Simulation summary

compound  case  theory  remark  result
amorphous HfO₂ with 6.7 OH/nm²  inhibitor layer of pinacolborane (bound by HBpin + H* → BC6H12O2* + H2), slab cell with a surface area of 1.19 nm²  rev-vdW-DF2//r2SCAN+rVV10  r2SCAN+rVV10 missed its lab check on layers' densities and losses; one patch of a glass that a learned potential made; sensitive to the site; the full layer is bonded otherwise than a lone molecule  coverage-dependent reaction energy per added molecule (2.5 to 3.3 molecules per nm²) -0.84 eV; coverage-dependent reaction energy per added molecule (3.3 to 4.2 molecules per nm²) 1.34 eV
aqueous conversion of [Ce(HO2)2(H2O)5]²⁺ (distorted tricapped trigonal prismatic, singlet, ligand bound by 2 O and 2 OH, protonated at coordinated O ×2) to [Ce(HO2)2(H2O)6]²⁺ (bicapped square antiprismatic, singlet, ligand bound by 2 O and 2 OH, protonated at coordinated O ×2)  balanced by liquid water; ligand, in any protonation state: peroxide  LC-ωPBE-D3(BJ)/SMD//B3LYP-D4 with no outer waters  not checked against measurements  ΔG⦵ at 25 °C 9.9 kJ/mol